1. tetragonal CaF4Mg in I4_1/a: PBE V/N 13.0 Å³ per atom